niobium tetratelluride (NbTe4) (#130) by r2SCAN+rVV10 => electrons per atom (filled shells, Nb 4d) 4.3, band centre from the Fermi level (filled shells, Nb 4d) -2.76 eV, electrons per atom (filled shells, Te 5s) 1.9, band centre from the Fermi level (filled shells, Te 5s) -11.58 eV, electrons per atom (filled shells, Te 5p) 4.1, band centre from the Fermi level (filled shells, Te 5p) -3.29 eV
Cs2PuI2Br4 (#12) by r2SCAN+U => theoretical least direct gap 1.12 eV, theoretical band gap with spin-orbit coupling 0.97 eV